First-principles data

ZrTiNb4N6 (C2) (+0.8% biaxial strain in the (001) plane) was studied in r2SCAN meta-GGA, where its length of lattice vector a equals 5.534 Å, its lattice constant b equals 9.281 Å, its cell parameter along the c axis equals 5.347 Å, its density equals 7.571 g/cm^3, its average nearest-neighbor distance ⟨d_NN⟩ equals 2.163 Å and its shortest Nb–X distance (X in the first shell) equals 2.142 Å.

Within GGA-PBEsol, WTi3Si4 (Pm) (-0.5% uniaxial strain along [100]) is found to have a length of lattice vector a of 4.898 Å, a lattice constant b of 3.662 Å, a cell parameter along the c axis of 6.348 Å, a density of 6.415 g/cm^3, an average nearest-neighbor distance ⟨d_NN⟩ of 2.452 Å and a shortest Si–X distance (X in the first shell) of 2.384 Å.